{"compound": "DyFePd", "space_group": "#62", "method": "DFT (PBE)", "atomic volume [Å^3/atom]": 19.1}
{"compound": "WMo2", "space_group": "P-3m1", "method": "MACE-MPA-0 (machine-learned potential)", "atomic volume [Å^3/atom]": 15.8}